Calculated properties

Q: What does PET-OMAD-S (machine-learned potential) give for LaLuPS (R3m)?
A: The shear modulus (Hill average) is 32.03 GPa, the Young's modulus (Hill average) is 84.85 GPa, the elastic constant C11 is 119.2 GPa, the elastic constant C12 is 51.62 GPa, the elastic constant C13 is 69.99 GPa and the elastic constant C33 is 103.8 GPa.

Q: What does SevenNet-l3i5 (machine-learned potential) give for Li2SnGeSeS3 (Cm)?
A: The shear modulus (Hill average) is 12.10 GPa, the Young's modulus (Hill average) is 31.00 GPa, the highest zone-centre vibration of the computed cell is 356.2 cm⁻¹, the Poisson's ratio (Hill average) is 0.281, the longitudinal speed of sound in a polycrystal is 3.424 km/s and the transverse speed of sound in a polycrystal is 1.890 km/s.

Q: What does PET-OMAD-S (machine-learned potential) give for Zn4P2IBr (I-4)?
A: The shear modulus (Hill average) is 17.82 GPa, the Young's modulus (Hill average) is 47.05 GPa, the elastic constant C11 is 56.66 GPa, the elastic constant C12 is 34.55 GPa, the elastic constant C13 is 36.22 GPa and the elastic constant C33 is 67.98 GPa.

Task: estimate the PBEsol result for Be5MgS4Te2 (P3m1).
Answer: shear modulus (Hill average) 39.83 GPa, Young's modulus (Hill average) 101.0 GPa, elastic constant C11 129.4 GPa, elastic constant C12 43.59 GPa and elastic constant C13 35.41 GPa